First-principles data

* orthorhombic V7MnO12F4 (Amm2): DFT (r2SCAN) calculated gap between occupied and unoccupied bands at the sampled k-points (may overestimate the band gap, reported as 0 below 0.1 eV) 0.00 eV
* triclinic CoBiVO5 (P-1): DFT (r2SCAN) calculated gap between occupied and unoccupied bands at the sampled k-points (may overestimate the band gap, reported as 0 below 0.1 eV) 1.47 eV
* monoclinic Cs2TlVO4 (P2_1/m): PBE+U calculated gap between occupied and unoccupied bands at the sampled k-points (may overestimate the band gap, reported as 0 below 0.1 eV) 3.38 eV
* monoclinic Cs2CuV3F12 (C2/m): PBE+U calculated gap between occupied and unoccupied bands at the sampled k-points (may overestimate the band gap, reported as 0 below 0.1 eV) 0.00 eV
* orthorhombic TaCoB2 (Pnma): DFT (PBE) calculated gap between occupied and unoccupied bands at the sampled k-points (may overestimate the band gap, reported as 0 below 0.1 eV) 0.00 eV
* rhombohedral BaCo2As2O8 (R-3): PBE+U calculated gap between occupied and unoccupied bands at the sampled k-points (may overestimate the band gap, reported as 0 below 0.1 eV) 2.25 eV
* cubic MgCo3Sn4O12 (Im-3): PBE+U calculated gap between occupied and unoccupied bands at the sampled k-points (may overestimate the band gap, reported as 0 below 0.1 eV) 0.85 eV
* orthorhombic ErCr3B3C (Cmcm): DFT (PBE) (remark: 4f levels left out) calculated gap between occupied and unoccupied bands at the sampled k-points (may overestimate the band gap, reported as 0 below 0.1 eV) 0.00 eV
* Na2CrSiO5 (Pmmn): PBE+U calculated gap between occupied and unoccupied bands at the sampled k-points (may overestimate the band gap, reported as 0 below 0.1 eV) 1.27 eV
* La2NiIn8 (P4/mmm): DFT (PBE) calculated gap between occupied and unoccupied bands at the sampled k-points (may overestimate the band gap, reported as 0 below 0.1 eV) 0.00 eV
* Ba3RuMn2O9 (Cm): DFT (r2SCAN) calculated gap between occupied and unoccupied bands at the sampled k-points (may overestimate the band gap, reported as 0 below 0.1 eV) 0.78 eV
* tetragonal EuPt2Se3 (P4_12_12): PBE+U calculated gap between occupied and unoccupied bands at the sampled k-points (may overestimate the band gap, reported as 0 below 0.1 eV) 0.96 eV
* rhombohedral Co3NiSb6As6 (R-3): DFT (PBE) calculated gap between occupied and unoccupied bands at the sampled k-points (may overestimate the band gap, reported as 0 below 0.1 eV) 0.00 eV
* orthorhombic HgCo5F12 (Cmmm): DFT (r2SCAN) calculated gap between occupied and unoccupied bands at the sampled k-points (may overestimate the band gap, reported as 0 below 0.1 eV) 0.00 eV
* trigonal LiAgCrF6 (P-31c): PBE+U calculated gap between occupied and unoccupied bands at the sampled k-points (may overestimate the band gap, reported as 0 below 0.1 eV) 0.00 eV
* CoTi2O4 (Fd-3m): DFT (r2SCAN) calculated gap between occupied and unoccupied bands at the sampled k-points (may overestimate the band gap, reported as 0 below 0.1 eV) 0.00 eV
* orthorhombic Zr18Ni2Ge3Si (Pmmm): DFT (PBE) calculated gap between occupied and unoccupied bands at the sampled k-points (may overestimate the band gap, reported as 0 below 0.1 eV) 0.00 eV
* tetragonal Eu2PtNi4B3 (P4/mbm): PBE+U calculated gap between occupied and unoccupied bands at the sampled k-points (may overestimate the band gap, reported as 0 below 0.1 eV) 0.00 eV
* perovskite TbCrO3: PBE+U (remark: 4f levels left out) calculated gap between occupied and unoccupied bands at the sampled k-points (may overestimate the band gap, reported as 0 below 0.1 eV) 3.12 eV
* monoclinic CaFeNbO5 (Cc): PBE+U calculated gap between occupied and unoccupied bands at the sampled k-points (may overestimate the band gap, reported as 0 below 0.1 eV) 2.72 eV
* MgMnSiO4 (Pnma): PBE+U calculated gap between occupied and unoccupied bands at the sampled k-points (may overestimate the band gap, reported as 0 below 0.1 eV) 3.20 eV
* orthorhombic CsAgMnF6 (Imma): PBE+U calculated gap between occupied and unoccupied bands at the sampled k-points (may overestimate the band gap, reported as 0 below 0.1 eV) 0.00 eV
* tetragonal Ca2VSeO6 (I4/m): PBE+U calculated gap between occupied and unoccupied bands at the sampled k-points (may overestimate the band gap, reported as 0 below 0.1 eV) 1.21 eV
* BaMnGe2O7 (Cmcm): PBE+U calculated gap between occupied and unoccupied bands at the sampled k-points (may overestimate the band gap, reported as 0 below 0.1 eV) 0.82 eV
* tetragonal Ni3GeO5 (P4/nmm): PBE+U calculated gap between occupied and unoccupied bands at the sampled k-points (may overestimate the band gap, reported as 0 below 0.1 eV) 1.90 eV
* LiCoV3O8 (C2/m): PBE+U calculated gap between occupied and unoccupied bands at the sampled k-points (may overestimate the band gap, reported as 0 below 0.1 eV) 0.95 eV
* trigonal TmNi2As2 (P3_221): DFT (PBE) (remark: 4f levels left out) calculated gap between occupied and unoccupied bands at the sampled k-points (may overestimate the band gap, reported as 0 below 0.1 eV) 0.00 eV
* orthorhombic NaFeTiO4 (Pnma): DFT (r2SCAN) calculated gap between occupied and unoccupied bands at the sampled k-points (may overestimate the band gap, reported as 0 below 0.1 eV) 1.38 eV
* orthorhombic Rb2CrMnF10 (Pmc2_1): DFT (r2SCAN) calculated gap between occupied and unoccupied bands at the sampled k-points (may overestimate the band gap, reported as 0 below 0.1 eV) 0.81 eV
* hexagonal Rb3Mn2F9 (P6_3/mmc): DFT (r2SCAN) calculated gap between occupied and unoccupied bands at the sampled k-points (may overestimate the band gap, reported as 0 below 0.1 eV) 0.15 eV
* Mn2TeO4 (P21/c): DFT (r2SCAN) calculated gap between occupied and unoccupied bands at the sampled k-points (may overestimate the band gap, reported as 0 below 0.1 eV) 0.98 eV
* rhombohedral Co10As4P (R-3m): DFT (PBE) calculated gap between occupied and unoccupied bands at the sampled k-points (may overestimate the band gap, reported as 0 below 0.1 eV) 0.00 eV